Calculated properties

Formula	Symmetry	Method	Remark	Enthalpy of mixing ΔH_mix from the Immm end members Sr2CuO3 and Pb2CuO3 [meV per atom]
SrPb3Cu2O6	C2, no. 5	r²SCAN	doubtful: the cell and its end members may not have kept one structure	-19.24